Calculated properties

[SevenNet-0 (machine-learned potential)] V6GeAl (Pm-3, cubic): volume per atom = 14 Å^3/atom
[PBE] PZT 50/50 (Pb2ZrTiO6) (Pmm2, orthorhombic), -0.75% equibiaxial strain in (100): volume per atom = 14 Å^3/atom
[PBE] L10 NiCu, uniaxial [100] strain of +2%: volume per atom = 12 Å^3/atom
[LDA] ordered Zr0.5Ti0.5O2 (I-4m2, tetragonal): volume per atom = 13 Å^3/atom